uncovered (111) face of rhodium, surface Rh atom (bonded to 9 Rh, and to Br of the adsorbate; level with the adsorbate-free surface's top heavy atom; one of 3 alike) beside reacted HBr (split into Br (on Rh) and H (on Rh)), θ = 1.01 nm⁻²
functional: r2SCAN+rVV10
remark: other products may be lower
length of the shortest rhodium–rhodium bond: 2.62 Å
longest Rh–Rh bond: 2.77 Å
Rh–Br(ads) bond length: 2.53 Å